Q: What does r²SCAN give for the (001) face of Co2NiB (cobalt nickel boride) (space group Pnma)?
A: The work function Φ is 4.9 eV.

Q: What does GGA-PBEsol give for the (010) face of YZrRu intermetallic (space group Pnma)?
A: The work function Φ is 3.5 eV.

Task: estimate the r²SCAN result for the (21-30) face of thorium disilicide (space group P6/mmm).
Answer: work function Φ 3.9 eV

Q: What does GGA-PBEsol give for the (112) face of TiNbRu4Ga2 intermetallic (space group P4/mmm)?
A: The work function Φ is 4.6 eV.

Q: What does r²SCAN give for the (102) face of MoNiB2 (molybdenum nickel boride) (space group Pnma) (no spin)?
A: The work function Φ is 4.1 eV.

Q: What does r²SCAN+rVV10 give for the (0001) surface of ReIr2 (space group P63/mmc)?
A: The work function Φ is 5.2 eV.

Task: estimate the r²SCAN result for the (221) surface of Re3Ni (space group Pm-3m) (no spin).
Answer: work function Φ 4.8 eV

Task: estimate the r²SCAN+rVV10 result for the (221) face of BaPt3Zn2 intermetallic (space group Cmmm).
Answer: work function Φ 3.6 eV

Task: estimate the r²SCAN result for the (111) surface of TiC2 (space group C2/c).
Answer: work function Φ 4.2 eV

Q: What does r²SCAN+rVV10 give for the (10-10) face of scandium monosulfide (space group P6_3/mmc)?
A: The work function Φ is 3.7 eV.

Task: estimate the r²SCAN result for the (101) surface of NiCu2Al6 (space group I4/mmm) (no spin).
Answer: work function Φ 4.5 eV

Task: estimate the r²SCAN result for the (10-10) surface of Ni11GaGe6O24 (space group P-3m1).
Answer: work function Φ 5.3 eV

Q: What does GGA-PBEsol give for the (100) face of CaPdSi3 (calcium palladium silicide) (space group I4mm)?
A: The work function Φ is 4.0 eV.

Task: estimate the r²SCAN result for the (001) face of ZrNb3O (zirconium niobium oxide) (space group P4/nmm).
Answer: work function Φ 2.0 eV

Q: What does r²SCAN give for the (211) face of Pd3CuIn4 intermetallic (space group Im-3m)?
A: The work function Φ is 4.5 eV.

Task: estimate the r²SCAN result for the (32-51) face of ZrNb6 intermetallic (space group R-3).
Answer: work function Φ 3.5 eV

Q: What does r²SCAN give for the (100) face of AcTiO3 (actinium titanium oxide) (space group Pnma)?
A: The work function Φ is 2.8 eV.

Q: What does r²SCAN give for the (100) face of ScNiAs (scandium nickel arsenide) (space group F-43m) (no spin)?
A: The work function Φ is 3.4 eV.

Q: What does r²SCAN give for the (111) face of Ni2Al3Ge (nickel aluminum germanide) (space group Pn-3m) (no spin)?
A: The work function Φ is 4.5 eV.

Task: estimate the r²SCAN result for the (010) face of GeIn2Te3 (space group Immm).
Answer: work function Φ 4.3 eV

Q: What does GGA-PBEsol give for the (201) surface of Mo2TcGe (space group P42/mmc)?
A: The work function Φ is 4.6 eV.

Q: What does r²SCAN give for the (211) face of RuPdAl2 intermetallic (space group P4/mmm)?
A: The work function Φ is 4.5 eV.

Task: estimate the r²SCAN result for the (111) face of WNiB2 (tungsten nickel boride) (space group Pmma) (no spin).
Answer: work function Φ 5.0 eV

Task: estimate the r²SCAN result for the (010) face of Y3Se4 (yttrium selenide) (space group Cmmm).
Answer: work function Φ 3.6 eV

Q: What does r²SCAN give for the (110) face of Sc2TcBe intermetallic (space group Fm-3m)?
A: The work function Φ is 3.5 eV.

Task: estimate the GGA-PBEsol result for the (10-12) face of ScZr2N3 (scandium zirconium nitride) (space group P-3m1).
Answer: work function Φ 2.3 eV

Q: What does r²SCAN+rVV10 give for the (10-12) surface of TiNb5 (space group P-3m1)?
A: The work function Φ is 4.6 eV.

Task: estimate the r²SCAN result for the (210) face of LuMgAu2Sn2 intermetallic (space group P-4m2).
Answer: work function Φ 4.0 eV

Task: estimate the r²SCAN result for the (101) surface of Sr2CaGa8 (space group Immm).
Answer: work function Φ 2.9 eV

Task: estimate the r²SCAN result for the (10-13) face of CoSn-type PtTl.
Answer: work function Φ 4.2 eV

Q: What does r²SCAN give for the (110) face of Y2MgAu6 intermetallic (space group I4/mmm)?
A: The work function Φ is 3.9 eV.

Task: estimate the r²SCAN result for the (01-12) face of Ca2MgPd3 intermetallic (space group R-3m).
Answer: work function Φ 3.1 eV